Simulation summary

Within r2SCAN+rVV10, K3CeSb2Te6 in C2/m is found to have an other spins edge below the valence band top of 0.69 eV and an other spins edge above the conduction band bottom of 0.10 eV.
Within r2SCAN+rVV10, Ba₂AlTiTe₅ in Cmc2₁ is found to have an other spins edge below the valence band top of 0.40 eV and an other spins edge above the conduction band bottom of 0.33 eV.
Within r²SCAN, YbMoO₄Cl in P1̄ is found to have an other spins edge below the valence band top of 0.00 eV and an other spins edge above the conduction band bottom of 2.78 eV.
LaTiF₆ in Immm was studied in r2SCAN+U, where its other spins edge below the valence band top equals 4.66 eV and its other spins edge above the conduction band bottom equals 0.61 eV.
Within r2SCAN+U, SrCoO3 in P63/mmc is found to have an other spins edge below the valence band top of 0.33 eV and an other spins edge above the conduction band bottom of 0.31 eV.
Within r2SCAN+U, Li4MnTaO6 in C2 is found to have an other spins edge below the valence band top of 1.82 eV and an other spins edge above the conduction band bottom of 1.24 eV.
Within r2SCAN+U, NaNiF4 in P21/c is found to have an other spins edge below the valence band top of 0.35 eV and an other spins edge above the conduction band bottom of 1.38 eV.
Eu2H3Cl in P-3m1 was studied in r²SCAN, where its other spins edge below the valence band top equals 2.14 eV and its other spins edge above the conduction band bottom equals 0.36 eV.
Within r2SCAN+U+rVV10, KPbMnCl₆ in C2/c is found to have an other spins edge below the valence band top of 0.20 eV and an other spins edge above the conduction band bottom of 2.65 eV.
TlMoH₂Cl₈ in P1̄ was studied in r2SCAN+U+rVV10, where its other spins edge below the valence band top equals 0.60 eV and its other spins edge above the conduction band bottom equals 0.76 eV.
Within r2SCAN+rVV10, Cs3La2NpTe6 in C2/m is found to have an other spins edge below the valence band top of 0.68 eV and an other spins edge above the conduction band bottom of 0.11 eV.
Within r2SCAN+U+rVV10, WF₅ in C2/c is found to have an other spins edge below the valence band top of 3.17 eV and an other spins edge above the conduction band bottom of 0.46 eV.
Within r2SCAN+rVV10, K3Y2CrSe6 in C2/m is found to have an other spins edge below the valence band top of 0.05 eV and an other spins edge above the conduction band bottom of 0.57 eV.
SrLaTiO₄ in Aem2 was studied in r2SCAN+U, where its other spins edge below the valence band top equals 3.42 eV and its other spins edge above the conduction band bottom equals 0.12 eV.
LiMn₂(P₂O₇)₂ in P1 was studied in r2SCAN+U, where its other spins edge below the valence band top equals 0.79 eV and its other spins edge above the conduction band bottom equals 1.67 eV.
NaPuMo₂O₈ in I4̄ was studied in r2SCAN+U, where its other spins edge below the valence band top equals 2.37 eV and its other spins edge above the conduction band bottom equals 0.23 eV.
Within r2SCAN+U+rVV10, C₄H₂₀MnN₄O₁₈V₆ in P1̄ is found to have an other spins edge below the valence band top of 1.20 eV and an other spins edge above the conduction band bottom of 0.06 eV.
Within r²SCAN, Eu₂H₂BrCl in P4mm is found to have an other spins edge below the valence band top of 3.22 eV and an other spins edge above the conduction band bottom of 0.48 eV.
NaPuGe₂Br₈ in P1̄ was studied in r2SCAN+U, where its other spins edge below the valence band top equals 0.18 eV and its other spins edge above the conduction band bottom equals 1.32 eV.
Within r2SCAN+U, Ba4FeNbO8 in P21/c is found to have an other spins edge below the valence band top of 0.01 eV and an other spins edge above the conduction band bottom of 0.07 eV.
AgVCl5 in C2/c was studied in r2SCAN+U+rVV10, where its other spins edge below the valence band top equals 0.04 eV and its other spins edge above the conduction band bottom equals 0.94 eV.
Within r2SCAN+rVV10, Tl₃U₂PuSe₆ in C2/m is found to have an other spins edge below the valence band top of 1.29 eV and an other spins edge above the conduction band bottom of 0.81 eV.
CrTi(PO₄)₃ in P1 was studied in r2SCAN+U, where its other spins edge below the valence band top equals 0.12 eV and its other spins edge above the conduction band bottom equals 1.63 eV.
Within r²SCAN, Y₃RuO₆ in R3̄ is found to have an other spins edge below the valence band top of 0.32 eV and an other spins edge above the conduction band bottom of 1.58 eV.
Within r2SCAN+U, ZnMn₃Nb₂O₉ in P3c1 is found to have an other spins edge below the valence band top of 0.32 eV and an other spins edge above the conduction band bottom of 0.16 eV.
Within r2SCAN+U, K₂CuP₄O₁₂ in Cc is found to have an other spins edge below the valence band top of 0.07 eV and an other spins edge above the conduction band bottom of 2.98 eV.
CeMnBr₆ in P3̄1m was studied in r2SCAN+U+rVV10, where its other spins edge below the valence band top equals 0.21 eV and its other spins edge above the conduction band bottom equals 0.04 eV.
Sr₂MgRhO₅ in Cmc2₁ was studied in r²SCAN, where its other spins edge below the valence band top equals 0.11 eV and its other spins edge above the conduction band bottom equals 1.20 eV.
Tl₃GdBr₆ in C2 was studied in r2SCAN+rVV10, where its other spins edge below the valence band top equals 0.06 eV and its other spins edge above the conduction band bottom equals 0.51 eV.
RbIn₂CrBr₆ in P2₁/c was studied in r2SCAN+U+rVV10, where its other spins edge below the valence band top equals 0.04 eV and its other spins edge above the conduction band bottom equals 1.42 eV.
Within r2SCAN+U+rVV10, LiSrMnCl₆ in C2 is found to have an other spins edge below the valence band top of 0.52 eV and an other spins edge above the conduction band bottom of 2.73 eV.
Co₂(OH)₃Br in C2/m was studied in r2SCAN+U, where its other spins edge below the valence band top equals 0.41 eV and its other spins edge above the conduction band bottom equals 0.01 eV.